Computed values

Formula & System & Functional & Remark & Harmonic wavenumber [cm-1] \\
\hline
OH-terminated α-cristobalite SiO$_{2}$(101) with 4.9 single Si-OH groups per nm² & band of the bend of OH bonded to Hf and Si (one mode per cell) at the reacting site after the step Hf-O-H* + SiMe3(NMe2) → Hf-O-SiMe3* + HNMe2 (earlier: HfCl4 binds at O-H and loses Cl as HCl, then H2O replaces the grafted group's Cl with OH, releasing HCl (three times)), A$_{cell}$ = 1.6 nm² & rev-vdW-DF2 & such values missed their lab check in r2SCAN+rVV10; another conformer than in r2SCAN+rVV10; the product may have lower forms & 966 \\